Tl2AgVS4 in Fddd, share: 13; PBE0 with 13% exact exchange; band gap by PBE0 with 13% exact exchange: 1.97 eV